Relaxed structures from a DFT study of Ni(CH3N(CH3)CH2C(CH3)O)(dmap) adsorbed on Al/Ni-terminated NiAl(110) precovered with 4.9 Al(CH3) per nm²

They can include metastable forms and reference structures, such as a clean host or a free molecule. Learned potentials proposed many of the starting structures, and made any amorphous part.

A slab (Al64C18H47N2Ni57O2), relaxed in rev-vdW-DF2 with the first 56 atoms held:
190
Lattice="14.112 0 0 -4.704 11.6418 0 0 0 25" pbc="T T F"
Ni 0 0 6
Ni 7.056 0 6
Al 4.704 0.832 6
Al 11.76 0.832 6
Ni 2.352 1.663 6
Ni 9.408 1.663 6
Al 0 2.495 6
Al 7.056 2.495 6
Ni 4.704 3.326 6
Ni 11.76 3.326 6
Al 2.352 4.158 6
Al 9.408 4.158 6
Ni 0 4.989 6
Ni 7.056 4.989 6
Al -2.352 5.821 6
Al 4.704 5.821 6
Ni 2.352 6.652 6
Ni 9.408 6.652 6
Al 0 7.484 6
Al 7.056 7.484 6
Ni -2.352 8.316 6
Ni 4.704 8.316 6
Al 2.352 9.147 6
Al 9.408 9.147 6
Ni 0 9.979 6
Ni 7.056 9.979 6
Al -2.352 10.81 6
Al 4.704 10.81 6
Ni 3.528 0 8.037
Ni 10.584 0 8.037
Al 1.176 0.832 8.037
Al 8.232 0.832 8.037
Ni 5.88 1.663 8.037
Ni 12.936 1.663 8.037
Al 3.528 2.495 8.037
Al 10.584 2.495 8.037
Ni 1.176 3.326 8.037
Ni 8.232 3.326 8.037
Al -1.176 4.158 8.037
Al 5.88 4.158 8.037
Ni 3.528 4.989 8.037
Ni 10.584 4.989 8.037
Al 1.176 5.821 8.037
Al 8.232 5.821 8.037
Ni -1.176 6.652 8.037
Ni 5.88 6.652 8.037
Al 3.528 7.484 8.037
Al 10.584 7.484 8.037
Ni 1.176 8.316 8.037
Ni 8.232 8.316 8.037
Al -1.176 9.147 8.037
Al 5.88 9.147 8.037
Ni -3.528 9.979 8.037
Ni 3.528 9.979 8.037
Al 1.176 10.81 8.037
Al 8.232 10.81 8.037
Ni 9.38 1.666 10.04
Ni 4.715 3.292 10.046
Al 2.363 4.153 9.956
Al 4.709 5.813 10.025
Ni 2.345 6.65 10.025
Al -0.021 7.483 10.027
Al 2.347 9.149 10.04
Ni -0.035 9.966 10.046
Ni 0.033 0.045 10.069
Ni 7.085 0.013 10.085
Al 4.713 0.822 10.06
Al 11.76 0.818 10.074
Ni 2.345 1.639 10.072
Al -0.014 2.484 10.085
Al 7.065 2.503 10.09
Ni 11.765 3.339 10.095
Al 9.399 4.173 10.066
Ni -0.007 4.983 10.074
Ni 7.061 5.007 10.103
Al -2.354 5.83 10.053
Ni 9.448 6.689 10.147
Al 7.073 7.494 10.117
Ni -2.388 8.3 10.132
Ni 4.7 8.305 10.096
Al 9.397 9.152 10.114
Ni 7.036 9.96 10.13
Al -2.363 10.799 10.055
Al 4.714 10.806 10.088
Ni 1.284 3.401 11.87
Ni 3.459 4.931 11.929
Ni 3.462 0.016 12.036
Al 10.574 2.419 12.044
Ni 10.647 4.971 12.03
Ni -1.153 6.662 11.979
Ni 1.112 8.283 11.998
Ni -3.463 10.006 12.04
Al 1.163 10.767 12.021
Al 8.259 0.835 12.123
Ni 12.907 1.715 12.115
Al 3.55 2.511 12.12
Al 5.868 4.123 12.078
Al 1.206 5.856 12.137
Al 8.217 5.884 12.089
Ni 5.742 6.549 12.135
Al 3.459 7.455 12.081
Ni 3.486 9.953 12.123
Al 8.362 10.91 12.051
Ni 5.959 11.517 12.14
Ni 5.858 1.62 12.171
Ni 8.316 3.357 12.211
Al -1.09 4.166 12.209
Al 5.802 9.031 12.182
Al -1.156 9.18 12.205
Ni 8.295 8.44 12.281
Al 1.204 0.943 12.433
Al 10.604 7.478 12.574
Al 4.412 5.641 13.924
Al 2.18 9.076 13.941
Al 4.757 0.516 13.956
Al 6.999 2.562 14.022
O -1.03 3.821 14.036
Al 9.426 4.503 14.017
Al 6.979 7.268 14.033
Al 4.62 10.808 14.028
C 12.764 2.375 14.053
Ni 11.943 5.346 14.196
Al 7.288 9.987 14.168
H 10.577 2.591 14.373
O 11.001 6.974 14.387
H 1.474 3.484 14.513
N 1.048 1.413 14.574
C 11.477 2.153 14.834
H 2.89 2.448 14.809
H 11.261 1.082 14.899
C -0.376 1.594 14.927
H 0.067 7.085 14.88
H -3.771 11 14.939
H 13.313 0.584 14.962
C 1.822 2.583 15.035
H -1.771 8.447 14.989
H 2.553 0.035 15.122
H 0.654 5.423 15.108
H 9.909 9.161 15.172
C 1.495 0.218 15.313
C -2.567 7.811 15.433
C 0.14 6.26 15.6
C 3.919 5.39 15.823
C 4.751 0.11 15.905
H 11.551 2.575 15.854
H 2.863 5.086 15.887
C 2.031 8.874 15.906
C 4.317 11.386 15.914
H -0.405 1.981 15.97
C 6.673 2.799 15.966
C 9.45 4.486 16.002
N -1.2 5.817 16.012
C 6.839 7.018 16.01
C 10.435 8.666 15.997
H 1.704 2.7 16.129
C 7.532 10.394 16.123
H -0.425 10.772 16.085
H 3.257 11.637 16.066
H 9.611 0.64 16.158
H 5.623 2.589 16.21
H 2.491 7.923 16.218
H 0.98 8.865 16.226
H 5.78 0.058 16.29
H 6.887 3.833 16.266
H 4.526 4.605 16.299
H 10.458 4.746 16.346
H 6.656 5.969 16.282
H 1.327 0.345 16.4
H 9.204 3.495 16.409
H 8.752 5.221 16.424
H 4.045 6.309 16.413
H 5.998 7.611 16.401
H 2.536 9.681 16.448
H 8.581 10.411 16.447
H 7.078 11.353 16.407
H 4.212 0.858 16.508
H 0.725 6.58 16.482
C -1.998 6.934 16.541
H 7.75 7.353 16.527
H 9.708 8.037 16.531
H 7.298 2.138 16.585
H -0.457 3.949 16.608
H 4.587 10.601 16.637
H -3.285 9.422 16.694
H 7.02 9.611 16.702
C -1.035 4.774 17.037
H 11.275 6.503 17.108
H -1.4 7.553 17.241
H 12.102 4.399 17.372
H -0.487 5.178 17.911

A slab (Al64C18H47N2Ni57O2), relaxed in rev-vdW-DF2 with the first 56 atoms held:
190
Lattice="14.112 0 0 -4.704 11.6418 0 0 0 25" pbc="T T F"
Ni 0 0 6
Ni 7.056 0 6
Al 4.704 0.832 6
Al 11.76 0.832 6
Ni 2.352 1.663 6
Ni 9.408 1.663 6
Al 0 2.495 6
Al 7.056 2.495 6
Ni 4.704 3.326 6
Ni 11.76 3.326 6
Al 2.352 4.158 6
Al 9.408 4.158 6
Ni 0 4.989 6
Ni 7.056 4.989 6
Al -2.352 5.821 6
Al 4.704 5.821 6
Ni 2.352 6.652 6
Ni 9.408 6.652 6
Al 0 7.484 6
Al 7.056 7.484 6
Ni -2.352 8.316 6
Ni 4.704 8.316 6
Al 2.352 9.147 6
Al 9.408 9.147 6
Ni 0 9.979 6
Ni 7.056 9.979 6
Al -2.352 10.81 6
Al 4.704 10.81 6
Ni 3.528 0 8.037
Ni 10.584 0 8.037
Al 1.176 0.832 8.037
Al 8.232 0.832 8.037
Ni 5.88 1.663 8.037
Ni 12.936 1.663 8.037
Al 3.528 2.495 8.037
Al 10.584 2.495 8.037
Ni 1.176 3.326 8.037
Ni 8.232 3.326 8.037
Al -1.176 4.158 8.037
Al 5.88 4.158 8.037
Ni 3.528 4.989 8.037
Ni 10.584 4.989 8.037
Al 1.176 5.821 8.037
Al 8.232 5.821 8.037
Ni -1.176 6.652 8.037
Ni 5.88 6.652 8.037
Al 3.528 7.484 8.037
Al 10.584 7.484 8.037
Ni 1.176 8.316 8.037
Ni 8.232 8.316 8.037
Al -1.176 9.147 8.037
Al 5.88 9.147 8.037
Ni -3.528 9.979 8.037
Ni 3.528 9.979 8.037
Al 1.176 10.81 8.037
Al 8.232 10.81 8.037
Ni 2.382 1.679 10.045
Al -0.014 2.495 10.033
Ni 4.72 3.282 10.049
Al 11.74 5.798 10.023
Al 7.085 7.504 10.009
Ni 4.704 8.325 10.035
Al 4.696 10.823 9.954
Ni 7.04 0 10.063
Al 4.7 0.817 10.091
Al 11.779 0.865 10.091
Ni 9.423 1.701 10.079
Al 7.06 2.495 10.062
Ni 11.752 3.305 10.132
Al 2.388 4.189 10.082
Al 9.416 4.176 10.06
Ni 0.004 4.988 10.069
Ni 7.065 5.006 10.058
Al 4.676 5.811 10.077
Ni 9.434 6.677 10.113
Al -0.004 7.491 10.117
Ni -2.382 8.3 10.099
Al 2.307 9.12 10.091
Al 9.414 9.143 10.055
Ni -0.037 9.996 10.057
Ni 7.067 10.003 10.071
Al -2.362 10.805 10.066
Ni 9.388 11.623 10.101
Ni 2.333 6.654 10.206
Ni 5.984 6.704 11.946
Ni 3.606 10.059 11.922
Ni 5.781 11.601 11.868
Al 1.197 0.882 12.033
Ni 1.168 3.329 11.972
Ni 8.289 3.329 12.035
Al 5.843 4.21 12.036
Ni 10.566 5.011 12.024
Ni -1.401 6.627 12.021
Ni 8.226 8.327 11.98
Al 8.208 0.83 12.116
Ni 13.001 1.708 12.11
Al 3.533 2.505 12.102
Al 3.669 7.582 12.131
Al -1.158 9.105 12.076
Al 5.88 9.144 12.13
Ni -3.605 9.991 12.056
Al 1.186 10.759 12.085
Ni 5.894 1.687 12.158
Al -1.199 4.178 12.177
Al 1.011 5.777 12.175
Al 8.231 5.795 12.196
Al 8.147 10.844 12.206
Ni -1.242 11.596 12.2
Ni 3.455 5.125 12.336
Al 10.585 2.447 12.387
Ni 1.304 8.254 12.491
Al 10.517 7.521 12.701
Al 7.003 2.783 13.948
Al 4.783 0.73 14.011
C 13.157 1.049 14.037
Al 2.234 3.942 14.005
Al 5.064 5.95 13.966
Al -0.392 7.363 14.003
Al 2.761 9.485 13.999
Al -2.402 10.535 14.021
O 8.106 11.252 14.018
Ni 9.205 9.691 14.241
Al 2.353 6.715 14.289
H 1.251 0.912 14.367
N 10.774 2.033 14.523
O 10.097 8.018 14.518
H 5.643 11.607 14.487
H 8.937 1.012 14.761
H 10.921 4.077 14.845
C 0.313 1.231 14.854
C 12.192 1.864 14.893
H 12.625 2.875 14.902
H 6.807 8.139 14.888
C 10.001 0.872 14.997
H 9.28 3.45 15
H 8.54 6.722 14.968
H 0.464 2.293 15.075
H 6.323 9.834 15.132
C 10.328 3.243 15.228
H 10.985 5.803 15.41
C 9.378 7.225 15.495
C 6.781 8.962 15.614
H 0.237 0.683 15.809
C 5.104 0.433 15.945
H 12.21 1.504 15.947
H 2.621 2.258 15.937
C 7.105 2.994 15.926
C 2.5 3.35 15.888
C 5.571 5.934 15.886
C -0.783 7.444 15.938
C 3.106 9.915 15.904
H 6.665 5.954 15.998
N 8.146 9.311 16.034
C -2.389 10.552 16.011
H 3.417 10.961 16.035
H 10.112 0.77 16.094
C 10.278 6.192 16.149
H -1.781 7.872 16.076
H 6.156 0.617 16.193
H 7.571 3.95 16.201
H 0.177 11.032 16.204
H 10.47 3.135 16.32
H 3.412 3.809 16.297
C 2.27 6.565 16.294
H 3.901 9.268 16.305
H 7.686 2.189 16.403
H 6.098 2.974 16.366
H 5.203 5.026 16.383
H -0.767 6.446 16.404
H 5.154 6.798 16.421
H -1.568 9.954 16.424
H -3.327 10.126 16.389
H -2.295 11.575 16.404
H -0.052 8.074 16.466
H 6.175 8.667 16.49
H 2.207 9.762 16.519
H 4.489 1.079 16.59
H 1.668 3.626 16.555
H 9.675 5.367 16.553
H 1.401 5.971 16.605
C 8.852 8.146 16.583
H 7.534 11.231 16.619
H 3.166 6.085 16.702
H 2.178 7.561 16.748
H 10.859 6.63 16.971
C 8.055 10.37 17.051
H 9.713 8.519 17.159
H 8.203 7.577 17.279
H 9.056 10.677 17.38
H 7.482 10.011 17.929

A slab (Al64C18H47N2Ni57O2), relaxed in rev-vdW-DF2 with the first 56 atoms held:
190
Lattice="14.112 0 0 -4.704 11.6418 0 0 0 25" pbc="T T F"
Ni 0 0 6
Ni 7.056 0 6
Al 4.704 0.832 6
Al 11.76 0.832 6
Ni 2.352 1.663 6
Ni 9.408 1.663 6
Al 0 2.495 6
Al 7.056 2.495 6
Ni 4.704 3.326 6
Ni 11.76 3.326 6
Al 2.352 4.158 6
Al 9.408 4.158 6
Ni 0 4.989 6
Ni 7.056 4.989 6
Al -2.352 5.821 6
Al 4.704 5.821 6
Ni 2.352 6.652 6
Ni 9.408 6.652 6
Al 0 7.484 6
Al 7.056 7.484 6
Ni -2.352 8.316 6
Ni 4.704 8.316 6
Al 2.352 9.147 6
Al 9.408 9.147 6
Ni 0 9.979 6
Ni 7.056 9.979 6
Al -2.352 10.81 6
Al 4.704 10.81 6
Ni 3.528 0 8.037
Ni 10.584 0 8.037
Al 1.176 0.832 8.037
Al 8.232 0.832 8.037
Ni 5.88 1.663 8.037
Ni 12.936 1.663 8.037
Al 3.528 2.495 8.037
Al 10.584 2.495 8.037
Ni 1.176 3.326 8.037
Ni 8.232 3.326 8.037
Al -1.176 4.158 8.037
Al 5.88 4.158 8.037
Ni 3.528 4.989 8.037
Ni 10.584 4.989 8.037
Al 1.176 5.821 8.037
Al 8.232 5.821 8.037
Ni -1.176 6.652 8.037
Ni 5.88 6.652 8.037
Al 3.528 7.484 8.037
Al 10.584 7.484 8.037
Ni 1.176 8.316 8.037
Ni 8.232 8.316 8.037
Al -1.176 9.147 8.037
Al 5.88 9.147 8.037
Ni -3.528 9.979 8.037
Ni 3.528 9.979 8.037
Al 1.176 10.81 8.037
Al 8.232 10.81 8.037
Ni 9.442 1.698 10.039
Al 0.013 2.493 10.029
Al 2.372 4.181 10.039
Al 9.448 4.189 10.022
Ni 0.001 4.973 10.022
Al 11.742 5.805 10.014
Al -0.036 7.473 10.046
Al 7.061 7.498 10.034
Ni 4.7 8.312 10.042
Al 4.715 0.834 10.133
Al 11.791 0.863 10.102
Ni 2.402 1.673 10.05
Al 7.05 2.489 10.095
Ni 4.688 3.341 10.061
Ni 11.777 3.301 10.139
Ni 7.08 4.999 10.054
Al 4.703 5.824 10.051
Ni 2.345 6.677 10.086
Ni 9.42 6.686 10.1
Ni -2.418 8.3 10.067
Al 9.384 9.148 10.06
Al 2.344 9.165 10.119
Ni -0.012 9.972 10.108
Ni 7.029 10.003 10.088
Al -2.362 10.801 10.054
Al 4.642 10.797 10.052
Ni 9.39 11.62 10.1
Ni 7.014 0.01 10.184
Ni 5.84 11.612 11.901
Al 1.198 0.891 12.039
Ni 1.201 3.37 11.982
Ni 8.394 3.416 11.979
Ni 10.59 5.041 12.008
Ni -1.376 6.627 12.006
Ni 5.914 6.69 12.005
Ni 8.188 8.342 11.991
Al -1.248 9.067 12.042
Ni -3.619 9.99 12.047
Al 8.368 0.952 12.08
Ni 13.08 1.729 12.102
Al 3.561 2.488 12.113
Al 5.92 4.145 12.05
Al -1.14 4.216 12.143
Ni 3.555 5.003 12.136
Al 1.131 5.811 12.055
Al 3.539 7.509 12.084
Ni 1.087 8.216 12.131
Al 8.216 5.838 12.193
Al 5.81 9.142 12.155
Al 1.03 10.708 12.205
Al 8.148 10.856 12.232
Ni -1.312 11.57 12.191
Ni 3.498 10.132 12.267
Ni 5.993 1.59 12.353
Al 10.682 2.483 12.41
Al 10.509 7.515 12.682
Al 2.268 4.204 13.945
Al 4.872 5.845 13.941
Al -0.243 7.294 13.937
C 13.388 1.074 14.04
Al 7.251 2.856 13.965
Al 2.319 8.897 14.024
Al -2.384 10.377 14.038
O 8.214 11.317 14.046
Al 4.518 0.862 14.08
Ni 9.219 9.705 14.245
Al 2.516 11.606 14.191
H 1.484 0.799 14.372
O 10.075 8.027 14.491
N 11.078 2.207 14.562
H 10.551 0.165 14.683
H 11.329 4.261 14.738
H -1.118 2.981 14.804
C 0.565 1.159 14.865
C 12.506 1.997 14.876
H 6.815 8.067 14.922
H 9.23 1.317 15.002
H 9.668 3.718 15.02
H 0.791 2.198 15.132
H 8.633 6.649 15.076
H 6.265 9.743 15.141
C 10.293 1.118 15.163
C 10.719 3.479 15.204
H 11.104 5.908 15.442
C 9.445 7.25 15.538
C 6.774 8.902 15.633
H 0.44 0.581 15.797
H 12.55 1.701 15.95
C 7.419 3.405 15.872
C 1.981 4.227 15.908
H 7.701 4.469 15.913
C 5.152 5.88 15.901
C -0.325 6.845 15.862
C 2.612 8.429 15.932
C 4.222 1.349 15.986
H -0.887 5.91 16.001
H 2.651 7.338 16.043
N 8.136 9.311 16.014
C -2 10.117 15.974
H 4.566 2.381 16.149
H 6.218 6 16.14
H 0.91 4.174 16.159
C 10.465 6.352 16.206
H -0.919 10.146 16.182
C 2.745 11.607 16.186
H 10.481 1.072 16.252
H 3.158 1.3 16.259
H 10.918 3.437 16.291
H 2.373 5.158 16.345
H 0.677 6.693 16.276
H 3.566 8.847 16.289
H -2.379 9.13 16.269
H 8.181 2.839 16.426
H 6.468 3.291 16.41
H 2.492 3.392 16.408
H 4.809 4.943 16.366
H 4.605 6.706 16.375
H -0.815 7.632 16.453
H 6.196 8.598 16.528
H 3.708 11.146 16.455
H 7.527 11.252 16.53
H 7.402 0.966 16.632
C 8.891 8.193 16.593
H 1.811 8.803 16.585
H -2.479 10.879 16.608
H 1.952 10.999 16.645
H 4.776 0.698 16.677
H 9.97 5.558 16.784
H 11.109 6.929 16.884
C 8.052 10.409 16.988
H 9.74 8.626 17.142
H 8.272 7.625 17.318
H 9.062 10.726 17.282
H 7.499 10.086 17.892

A slab (Al64C18H47N2Ni57O2), relaxed in rev-vdW-DF2 with the first 56 atoms held:
190
Lattice="14.112 0 0 -4.704 11.6418 0 0 0 25" pbc="T T F"
Ni 0 0 6
Ni 7.056 0 6
Al 4.704 0.832 6
Al 11.76 0.832 6
Ni 2.352 1.663 6
Ni 9.408 1.663 6
Al 0 2.495 6
Al 7.056 2.495 6
Ni 4.704 3.326 6
Ni 11.76 3.326 6
Al 2.352 4.158 6
Al 9.408 4.158 6
Ni 0 4.989 6
Ni 7.056 4.989 6
Al -2.352 5.821 6
Al 4.704 5.821 6
Ni 2.352 6.652 6
Ni 9.408 6.652 6
Al 0 7.484 6
Al 7.056 7.484 6
Ni -2.352 8.316 6
Ni 4.704 8.316 6
Al 2.352 9.147 6
Al 9.408 9.147 6
Ni 0 9.979 6
Ni 7.056 9.979 6
Al -2.352 10.81 6
Al 4.704 10.81 6
Ni 3.528 0 8.037
Ni 10.584 0 8.037
Al 1.176 0.832 8.037
Al 8.232 0.832 8.037
Ni 5.88 1.663 8.037
Ni 12.936 1.663 8.037
Al 3.528 2.495 8.037
Al 10.584 2.495 8.037
Ni 1.176 3.326 8.037
Ni 8.232 3.326 8.037
Al -1.176 4.158 8.037
Al 5.88 4.158 8.037
Ni 3.528 4.989 8.037
Ni 10.584 4.989 8.037
Al 1.176 5.821 8.037
Al 8.232 5.821 8.037
Ni -1.176 6.652 8.037
Ni 5.88 6.652 8.037
Al 3.528 7.484 8.037
Al 10.584 7.484 8.037
Ni 1.176 8.316 8.037
Ni 8.232 8.316 8.037
Al -1.176 9.147 8.037
Al 5.88 9.147 8.037
Ni -3.528 9.979 8.037
Ni 3.528 9.979 8.037
Al 1.176 10.81 8.037
Al 8.232 10.81 8.037
Al 11.787 0.837 10.025
Ni 9.402 1.648 10.008
Al 2.373 4.155 9.974
Al 9.405 4.167 10.041
Al 4.711 5.82 10.046
Al 11.754 5.825 10.046
Ni 2.348 6.647 10.039
Ni -2.394 8.293 10.034
Ni 7.063 9.983 10.031
Al 4.691 10.787 10.021
Ni 7.055 0.004 10.092
Al 4.693 0.826 10.12
Ni 2.343 1.637 10.094
Al -0.012 2.477 10.107
Al 7.08 2.509 10.068
Ni 4.733 3.299 10.076
Ni 11.783 3.351 10.091
Ni 0.004 4.995 10.08
Ni 7.054 4.992 10.086
Ni 9.437 6.679 10.097
Al 0.003 7.506 10.094
Al 7.048 7.486 10.063
Ni 4.668 8.303 10.087
Al 2.317 9.146 10.109
Al 9.404 9.164 10.056
Al -2.361 10.818 10.111
Ni 0.012 0.033 10.16
Ni -0.006 10.004 10.151
Ni 1.273 3.411 11.885
Ni 5.899 11.618 11.934
Al 10.561 2.44 12.028
Ni 10.625 4.942 12.015
Ni 3.467 4.974 11.968
Al 8.202 5.881 12.039
Ni -1.224 6.589 11.985
Ni -3.615 9.98 12.042
Al 8.305 0.84 12.054
Ni 12.831 1.629 12.121
Ni 5.959 1.746 12.14
Al 3.537 2.52 12.109
Al 5.892 4.166 12.138
Al 3.453 7.497 12.096
Ni 8.296 8.338 12.059
Al -1.361 9.058 12.052
Al 5.916 9.118 12.052
Ni 3.601 9.99 12.131
Ni 8.326 3.414 12.174
Al -1.092 4.119 12.221
Al 1.184 5.893 12.156
Ni 5.789 6.621 12.168
Al 8.184 10.782 12.187
Al 1.265 10.904 12.176
Ni -1.225 11.567 12.239
Ni 1.002 8.411 12.261
Al 1.15 0.913 12.417
Al 10.527 7.433 12.572
Al 4.455 5.718 13.949
Al 4.92 10.831 13.93
Al 4.764 0.988 14.032
Al 7.299 2.37 14.01
O -1.139 3.753 14.046
Al 9.371 4.615 14.032
Al 7.089 7.513 13.957
Al 2.471 9.132 14.039
C 12.605 2.316 14.051
Al -0.205 9.916 14.145
Ni 11.837 5.285 14.209
H 10.412 2.567 14.357
O 10.811 6.872 14.393
H 1.143 3.446 14.499
N 0.873 1.351 14.564
C 11.315 2.169 14.849
H 2.636 2.515 14.768
H 13.133 0.459 14.884
C -0.558 1.476 14.908
H -3.836 10.932 14.95
H 11.099 1.115 15.041
C 1.571 2.576 15.013
H -0.096 7.054 15.016
H 2.45 0.067 15.115
H -2.046 8.351 15.081
H 9.617 9.057 15.213
C 1.382 0.187 15.313
H 0.538 5.425 15.328
C -2.84 7.7 15.487
H 11.409 2.688 15.819
C -0.053 6.245 15.758
C 7.731 1.85 15.88
C 4.194 5.358 15.876
C 6.845 7.685 15.915
C 5.435 10.81 15.851
H 6.533 10.854 15.942
H 7.496 0.784 16.027
C 4.595 1.484 15.97
H -0.601 1.815 15.969
H 3.423 4.581 16.004
C 8.956 4.766 15.972
C 10.136 8.543 16.034
C 2.695 8.834 15.995
H 8.802 1.992 16.076
H 4.697 2.573 16.096
H 1.46 2.685 16.109
N -1.405 5.749 16.068
H 5.768 7.727 16.134
C -0.435 9.843 16.138
H 7.895 4.563 16.181
H 3.68 8.395 16.206
H 5.122 4.997 16.349
H 9.168 5.792 16.292
H 7.298 8.604 16.312
H 5.108 9.887 16.342
H 9.714 0.011 16.413
H 1.207 0.314 16.399
H 3.638 1.183 16.415
H 3.865 6.249 16.429
H 1.93 8.148 16.381
H 7.253 6.827 16.468
H -0.264 8.834 16.533
H -1.429 10.177 16.47
H 5.386 1.009 16.562
H 7.174 2.426 16.632
H -0.668 3.868 16.643
H 9.551 4.077 16.593
C -2.287 6.809 16.59
H 9.406 7.914 16.559
H 2.621 9.775 16.562
H 0.308 10.501 16.608
H 0.448 6.604 16.679
H -3.592 9.29 16.745
C -1.287 4.67 17.061
H 10.985 6.309 17.093
H 11.832 4.275 17.307
H -1.763 7.426 17.346
H -0.81 5.045 17.987
